PBEsol on HSE06 geometries run on HfO2 (Pca2_1), F substitutional on O paired with a N substitutional on O, charge +1, spin 1/2, on the O site with 3 Hf at a mean 2.10 Å and the O site with 3 Hf at a mean 2.10 Å, about C1 symmetry, nucleus: Hf with 6 O at 2.03 to 2.28 Å and 1 N at 2.20 Å, 2.2 Å from the atom with the most spin (remark: the electron may be partly the host's own; the isotropic part lacks core polarization) finished: ¹⁷⁷Hf isotropic hyperfine parameter a_iso = -17.0 MHz, ¹⁷⁷Hf anisotropic hyperfine parameter b (A∥ = a + 2b) = -0.29 MHz
PBEsol on HSE06 geometries run on ordered Hf0.5Zr0.5O2 (Pc), Cr substitutional on Hf, polar orthorhombic phase, Hf and Zr in alternate (001) planes, charge 0, spin 1, about C1 symmetry, nucleus: Hf with 7 O at 2.03 to 2.40 Å, 3.48 Å from the atom with the most spin (remark: hardly checked against measurements for such a metal; the isotropic part lacks core polarization) finished: ¹⁷⁷Hf isotropic hyperfine parameter a_iso = 1.42 MHz, ¹⁷⁷Hf anisotropic hyperfine parameter b (A∥ = a + 2b) = 0.14 MHz
r²SCAN on HSE06 geometries run on monoclinic ZrO2 (P2_1/c), Hf substitutional on Zr paired with a N substitutional on O, charge 0, spin 1/2, on the O site with 3 Zr at a mean 2.09 Å, about C1 symmetry, nucleus: Hf with 6 O at 2.04 to 2.24 Å and 1 N at 2.11 Å, part of the defect, 2.11 Å from the atom with the most spin (remark: this charge is never the stable one; the isotropic part lacks core polarization) finished: ¹⁷⁷Hf isotropic hyperfine parameter a_iso = -26.8 MHz, ¹⁷⁷Hf anisotropic hyperfine parameter b (A∥ = a + 2b) = -0.91 MHz
r²SCAN on HSE06 geometries run on A-type La2O3, Hf substitutional on La paired with a Hf substitutional on La, charge -1, spin 1/2, about C1 symmetry, nucleus: Hf with 5 O at 2.05 to 2.16 Å, part of the defect, 7.63 Å from the atom with the most spin (remark: this charge is never the stable one; the cell is far too small for this state; the isotropic part lacks core polarization) finished: ¹⁷⁷Hf isotropic hyperfine parameter a_iso = 5.26 MHz, ¹⁷⁷Hf anisotropic hyperfine parameter b (A∥ = a + 2b) = 0.08 MHz
DD-PBE0 on HSE06 geometries run on zircon-type HfSiO4, F substitutional on O paired with an O vacancy defect, charge -2, spin 1/2, about Cs symmetry, nucleus: Hf with 7 O at 2.20 to 2.72 Å and 1 Si at 2.51 Å, with the most spin (remark: hardly checked against measurements for such a metal; the orbital term is left out, and may be large; the isotropic part lacks core polarization) finished: ¹⁷⁷Hf isotropic hyperfine parameter a_iso = -50.8 MHz, ¹⁷⁷Hf anisotropic hyperfine parameter b (A∥ = a + 2b) = -11.8 MHz
r²SCAN on HSE06 geometries run on β-Ga2O3 (C2/m), Hf on Ga's site next to Zn on Ga's site, charge +1, spin 1/2, on the Ga site with 4 O at a mean 1.84 Å and the Ga site with 6 O at a mean 2.00 Å, about C1 symmetry, nucleus: Hf with 6 O at 1.97 to 2.18 Å, part of the defect, 4.7 Å from the atom with the most spin (remark: the isotropic part lacks core polarization) finished: ¹⁷⁷Hf isotropic hyperfine parameter a_iso = -0.12 MHz, ¹⁷⁷Hf anisotropic hyperfine parameter b (A∥ = a + 2b) = 0.10 MHz